First-principles data

compound; space group; system; method; remark; result
2H-aluminum nitride; -; substitutional Be on the Al site paired with substitutional Si on the Al site, charge 0, C1 symmetry, local vibrational mode: the 2nd highest of 2, mostly of atoms other than the defect's Si and Be, in a phonon gap; PBEsol at r2SCAN's lattice; its lab check passed, but had no case like this; vibrational frequency in the harmonic approximation 582 cm⁻¹
Ru(0001), with a quarter layer of O in hcp hollows (2×2); -; "band of the C-H stretch of CH2 bonded to C and Ru (the lower in wavenumber of 2 such; one mode per cell) at the reacting site after the step Pt(MeCp)Me3 → C9H15Pt* + H* (Pt(MeCp)Me3 dissociates at a C-H bond of the ring's methyl), 1.0 nm² cell"; rev-vdW-DF2; "such values missed their lab check in r2SCAN+rVV10; the product may have lower forms"; vibrational frequency in the harmonic approximation 2893 cm⁻¹
cubic yttria; Ia-3, no. 206; substitutional Al on the Y site paired with substitutional Hf on the Y site, charge +1, C1 symmetry, further mode above the host's phonon bands: the only one, largest on an O with 1 Hf and 2 Y as neighbours; DFT-r2SCAN; the structure may be metastable in r2SCAN; vibrational frequency in the harmonic approximation 699 cm⁻¹
(101) surface of α-cristobalite SiO2 with 4.9 Q³ silanols/nm²; -; "band of the O-H stretch of weakly hydrogen-bonded OH bonded to Hf and Si (mixed with the O-H stretch of hydrogen-bonded OH bonded to Si; one mode per cell) at the reacting site after the step O-HfCl3* + HCOOH → O-HfCl2(O2CH)* + HCl (earlier: HfCl4 binds at O-H and loses Cl as HCl), 1.6 nm² cell"; rev-vdW-DF2; "such values missed their lab check in r2SCAN+rVV10; the product may have lower forms"; vibrational frequency in the harmonic approximation 3468 cm⁻¹
a-InGaZnO4 with 6.9 surface OH sites per nm²; -; "band of the Mo-Cl stretch of Cl bonded to Mo (mixed with the In-O stretch of OH bonded to Ga and In; one mode per cell) at the reacting site before the step O-H* + O-MoO2Cl* → (O)2MoO2* + HCl (earlier: MoO2Cl2 binds at O-H and loses Cl as HCl), 1.2 nm² cell"; DFT-PBEsol; "such values missed their lab check in r2SCAN+rVV10; one small patch, and a learned potential made the glass; less sure, as it couples to atoms that were held"; vibrational frequency in the harmonic approximation 397 cm⁻¹
bare Co(0001); -; "band of the Co-C stretch of CH bonded to two C and Co (mixed with the motion of the slab's own bonds; one mode per cell) at the reacting site after the step aniline → NHPh* + H* (aniline dissociates at a bond to H), 0.8 nm² cell"; DFT-PBEsol; "such values missed their lab check in r2SCAN+rVV10; the product may have lower forms"; vibrational frequency in the harmonic approximation 324 cm⁻¹
clean Si(111)-2 × 2 bearing adatoms; -; "band of the Si-Ge stretch of GeH3 bonded to Si (mixed with the motion of the slab's own bonds; 2 modes per cell) at the reacting site after the step Ge2H6(g) → GeH3* + GeH3* (at an adatom and the nearest rest atom (bare Si and bare Si)), 1.5 nm² cell"; DFT-PBEsol; "the product may have lower forms; less sure, as it couples to atoms that were held"; intensity-weighted band center in the harmonic approximation 427 cm⁻¹
clean Ir(111); -; "band of the bend of CH bonded to two C and Ru (the 5th highest in wavenumber of 5 such; 3 modes per cell) at the reacting site after the step Ru(EtCp)2 → C14H17Ru* + H* (Ru(EtCp)2 dissociates at a C-H bond of an ethyl's CH3), 1.0 nm² cell"; rev-vdW-DF2; "such values missed their lab check in r2SCAN+rVV10; the product may have lower forms"; intensity-weighted band center in the harmonic approximation 797 cm⁻¹
Ge(110) surface with all other sites capped by H; -; "band of the rock of BH2 bonded to two Ge (mixed with the twist of BH2 bonded to two Ge; one mode per cell) at the reacting site after the step B2H6(g) → BH3* + BH3(g) (at two bonded surface atoms (bare Ge and bare Ge)), 1.4 nm² cell"; DFT-PBEsol; the product may have lower forms; vibrational frequency in the harmonic approximation 577 cm⁻¹
hydroxylated m-HfO2(-111) (2.3 terminal OH and 2.3 μ-OH per nm²); -; "band of the O-H stretch of hydrogen-bonded OH bonded to two Hf (the lower in wavenumber of 2 such; one mode per cell) at the reacting site after the step O-H* + O-Hf(OH)3* → (O)2Hf(OH)2* + H2O (earlier: HfCl4 binds at O-H and loses Cl as HCl, then H2O replaces the grafted group's Cl with OH, releasing HCl (three times)), 1.3 nm² cell"; r2SCAN+rVV10; "such values missed their lab check in r2SCAN+rVV10; the product may have lower forms"; "vibrational frequency in the harmonic approximation 3121 cm⁻¹; harmonic wavenumber with deuterium substituted for hydrogen 2276 cm⁻¹"
zinc-blende indium(III) phosphide; F-43m, no. 216; substitutional Be on the In site paired with P on the In site, charge -1, Cs symmetry, local vibrational mode: the 3rd highest of 13 found about its light atoms; RPBE at r2SCAN's lattice; "further local modes may be missing; the cell may be too small"; harmonic wavenumber for a supercell of 64 lattice sites with single-k-point sampling 471 cm⁻¹
monoclinic ZrO2; P21/c; Si on Zr's site next to interstitial F, charge -1, C1 symmetry, local vibrational mode: the highest of 4, shared by the defect's Si and F; RPBE at r2SCAN's lattice; its lab check passed, but had no case like this; vibrational frequency in the harmonic approximation 1042 cm⁻¹
bixbyite indium(III) oxide; Ia-3, no. 206; substitutional Al on the In site paired with substitutional Mo on the In site, charge +3, C1 symmetry, local vibrational mode: the 3rd highest of 3 found about its light atoms, mostly of atoms other than the defect's Al, in a phonon gap; DFT-r2SCAN; "its lab check passed, but had no case like this; the structure may be metastable in r2SCAN; further local modes may be missing; may lie within the host's longitudinal optical band"; vibrational frequency in the harmonic approximation 270 cm⁻¹
β-Si3N4(0001) surface terminated with 6.0 NH2 and 6.0 NH per nm²; -; gain peak (mostly the Mo-N stretch of N bonded to C and Mo) in the infrared difference spectrum (after less before, reacting groups only, field normal to the surface, 20 cm-1 line width) of the step N-H* + Mo(NtBu)2(NMe2)2 → N-Mo(NtBu)2(NMe2)* + HNMe2, 1.5 nm² cell; r2SCAN+rVV10; "such values missed their lab check in r2SCAN+rVV10; the product may have lower forms"; vibrational frequency in the harmonic approximation 1106 cm⁻¹
wurtzite gallium(III) nitride; P63mc, no. 186; substitutional Mn on the Ga site paired with substitutional Si on the Ga site, charge 0, Cs symmetry, local vibrational mode: the 5th highest of 8, mostly of atoms other than the defect's Si, in a phonon gap; DFT-r2SCAN; its lab check passed, but had no case like this; "vibrational frequency in the harmonic approximation 494 cm⁻¹; harmonic wavenumber after ¹⁴N → ¹⁵N isotope substitution at an N site 1.74 Å from the defect Si atom 484 cm⁻¹"
2H-molybdenum disulphide; P63/mmc, no. 194; substitutional N on the S site paired with substitutional Nb on the Mo site, 2H polytype, at the measured lattice, charge -1, Cs symmetry, local vibrational mode: the 3rd highest of 4; DFT-r2SCAN; -; "vibrational frequency in the harmonic approximation 537 cm⁻¹; harmonic LVM frequency (defect nitrogen as ¹⁵N instead of ¹⁴N) 520 cm⁻¹"
zinc-blende gallium(III) arsenide; F-43m, no. 216; Ga on the As site paired with substitutional N on the As site, charge 0, Cs symmetry, local vibrational mode: the highest of 3; RPBE at r2SCAN's lattice; "the ground state's spin is unsure; another spin is lower in r2SCAN"; harmonic wavenumber for a supercell of 64 lattice sites with single-k-point sampling 456 cm⁻¹
clean Mo(110); -; gain peak (mostly the C-H stretch of CH3 bonded to Al and Mo) in the infrared difference spectrum (after less before, reacting groups only, field normal to the surface, 20 cm-1 line width) of the step AlMe3 → AlMe2* + Me*, 1.1 nm² cell; r2SCAN+rVV10; "such values missed their lab check in r2SCAN+rVV10; the product may have lower forms"; vibrational frequency in the harmonic approximation 2717 cm⁻¹
hydroxylated α-Al2O3(0001), with 15.3 bridging OH per nm²; -; "band of the Al-O stretch of O bonded to two Al and Hf (mixed with the Hf-O stretch of O bonded to two Al and Hf; one mode per cell) at the reacting site before the step O-H* + O-Hf(OH)3* → (O)2Hf(OH)2* + H2O (earlier: HfCl4 binds at O-H and loses Cl as HCl, then H2O replaces the grafted group's Cl with OH, releasing HCl (three times)), 1.4 nm² cell"; DFT-PBEsol; such values missed their lab check in r2SCAN+rVV10; vibrational frequency in the harmonic approximation 768 cm⁻¹
zinc-blende ZnS(110) with 1 ML of H2S (one per surface Zn), one-third dissociated into SH and H; -; "band of the S-H stretch of weakly hydrogen-bonded SH2 bonded to Zn (the 2nd highest in wavenumber of 4 such; one mode per cell), 1.2 nm² cell"; r2SCAN+rVV10; -; "vibrational frequency in the harmonic approximation 2404 cm⁻¹; harmonic wavenumber with deuterium substituted for hydrogen 1727 cm⁻¹"
hexagonal La2O3; P-3m1; Al on La's site next to Hf on La's site, charge -1, C1 symmetry, local vibrational mode: the 4th highest of 4 found about its light atoms, mainly a stretch of O-Al; DFT-r2SCAN; its lab check passed, but had no case like this; "vibrational frequency in the harmonic approximation 593 cm⁻¹; harmonic LVM frequency with one ¹⁶O located 1.83 Å from the defect Al replaced by ¹⁸O 577 cm⁻¹"